Simulation summary

| Compound | Space group | Case | Theory | Remark | Result |
|---|---|---|---|---|---|
| Mo_Cu in Cu(110) (site depth 1.2 Å) | - | - | RPBE on rescaled rev-vdW-DF2 geometries | the same calculation in rev-vdW-DF2 missed its lab check on pure metals | substitutional formation energy E_form (Mo supplied by solid molybdenum, Cu removed to solid copper) 1.80 eV; solute segregation energy (zero at the corresponding site 3.7 Å deep, negative where this site is more stable) 0.08 eV |
| dissociative attachment process e + SbFCl → Cl⁻ + SbF in the gas phase | - | - | ωB97M-V//ωB97X-D3(BJ) | not checked against measurements | reaction threshold energy from thermochemistry at 0 K -0.24 eV |
| a-InGaZnO4 model prepared by cooling at 3 K/ps | - | O atom (neighbours Ga at 1.85 Å (which has 4 O), In at 2.14 Å (4 O), Zn at 2.17 Å (4 O), Zn at 2.48 Å (5 O); 1.66 Å from the defect) at an O vacancy (charge +1; the missing O was bonded to 1 In, 1 Ga and 1 Zn; nearest metals In at 1.8 Å, Ga at 2.2 Å, Zn at 2.2 Å, Zn at 2.8 Å and Ga at 3.0 Å) | HSE06 on r2SCAN geometries | not checked against measurements; a learned potential made the glass; it may ionize in a larger cell; this form is never the stable one in HSE06 | ¹⁷O isotropic hfcc -86.0 MHz; smallest-magnitude principal component of the oxygen-17 hyperfine interaction -73.0 MHz; principal ¹⁷O HFCC (middle in magnitude) -73.0 MHz; ¹⁷O HFC tensor principal value of greatest magnitude -111 MHz |
| H-terminated Si0.5Ge0.5(100)-(2×1) (one H per dimer atom) | - | Zn atom (in C2H5Zn; bonded to C, and to Ge of the surface) of reacted ZnEt2 (split into C2H5Zn (on Ge) and C2H5 (on Si)), coverage 0.82 × 10¹⁴ cm⁻² | r2SCAN ΔSCF on r2SCAN+rVV10 geometries | not checked against measurements; one random arrangement of the alloy; other products may be lower | core-level Zn 2p3/2 binding-energy shift (relative to Zn bonded to 2 C in gaseous ZnEt2) -1.20 eV; initial-state part of the Zn 2p3/2 shift (relative to Zn bonded to 2 C in gaseous ZnEt2) 0.78 eV; final-state (screening) part of the Zn 2p3/2 shift (relative to Zn bonded to 2 C in gaseous ZnEt2) -1.98 eV |
| a shorted capacitor of monoclinic (P21/c) ZrO2 (001) between W(110) electrodes | - | 8 cation planes thick, clamped to the polar phase's lattice, twofold axis a along the polar phase's long axis, bcc W strained to fit the film, abrupt single-domain model | PBEsol with a finer k-mesh on r2SCAN+rVV10 geometries | not checked against measurements | E − E_polar for the same capacitor stack -18 meV per formula unit |
| monoclinic ZrO2 | P21/c | interstitial F, net spin 2 μB at charge +1 and 1 μB at charge 0, in a metastable form at charge 0 | HISS | the same atoms are lower as another defect; the host also self-traps holes; such values missed their lab check | vertical photoionisation energy for hole release from charge state +1 2.91 eV |
| Ti substituting for Ni at the (101) twin boundary in MnP-type NiSi | - | one solute atom per 1.01 nm² | r²SCAN | not checked against measurements; the solute relaxes over 1 Å off that site | segregation energy at the most stable site, relative to a substitutional site in bulk NiSi (negative = favorable segregation) -1.37 eV |
| tetragonal (P42/nmc) HfO2 with Ni on 3.12% of the cation sites and compensating vacancies on 1.56% of the O sites | - | stress-free, one quasi-random Hf31NiO63 cell | r2SCAN+rVV10 | the tetragonal cell is distorted, and is tetragonal only on average; the atoms moved further after the cell was relaxed, which leaves some stress | crystallographic density 10.400 g/cc |
| Si nitride Si-N bond cleavage by HF + H3O⁺ (Si(NH2)(OH)2-N(SiH3)2 cluster, water as solvent) | - | 3 additional explicit water molecules, 1 M preassociated etchant, associative pathway | PBE0-D3(BJ)/SMD//B3LYP-D4 | this method missed its lab check; the change with temperature is unreliable; probably overstates the barrier, as another protonated group would leave first; ωB97M-V's Si-N barriers are far below those from measured etch rates | log10 of the pseudo-first-order Eyring rate constant per bond in s⁻¹ at 80 °C and 1 mol/L preassociated etchant 9.3 |
| loss of one Br atom from adsorbed AlBr2I to the Al/Sc-terminated Al3Sc(111) surface, leaving AlBrI* and Br* | - | - | RPBE//rev-vdW-DF2 | - | energy barrier for the surface reaction from the adsorbed initial state 0.33 eV; saddle-point energy with respect to the gaseous reactant -0.89 eV |
| gas-phase dissociation GeMeCl3 → GeMeCl2 + Cl | - | - | CCSD(T)//ωB97X-D3(BJ) | not checked against measurements | dissociation energy at 0 K 4.06 eV |
| monoclinic HfO2(010) between TiN(001) electrodes with 7.5 more O per nm² | - | Hf atom (bonded to 5 O at 1.99 to 2.13 Å; 2.1 Å from the defect's centre; 3.1 Å into the monoclinic HfO2(010) from the electrode's outer plane) at an O vacancy (1.6 Å into the monoclinic HfO2(010) from the electrode's outer plane) in a stack | r2SCAN ΔSCF | atoms' shifts narrowly missed their lab check; one small model of the interface; a lower structure may be missing; a final state screened by an electron from the metal, up to 1 eV under the poorly screened one; the frozen core made Hf's shifts 21% too large in test molecules | E_B(Hf 4f, with defect) − E_B(Hf 4f, same atom without defect) 0.27 eV |